First-principles data

| formula | symmetry | theory | remark | magnetic moment [μB per atom] |
|---|---|---|---|---|
| RbSnCl3 | #161 | r2SCAN+rVV10 | - | 0.00 |
| Co4Al5Si | #12 | r2SCAN meta-GGA | - | 0.00 |
| Li7Ti5O12 | C2/m | r2SCAN meta-GGA | - | 0.00 |
| AlCrF5 | #71 | r2SCAN+U | the magnetic order is undecided | 0.57 |
| Cu2Sn | #194 | r2SCAN meta-GGA | - | 0.00 |
| Mn5Co3 | #65 | r2SCAN meta-GGA | - | 1.75 |
| LaRhAl | Pnma | r2SCAN meta-GGA | - | 0.00 |
| CrVO4-type VPO4 | - | r2SCAN meta-GGA | - | 0.00 |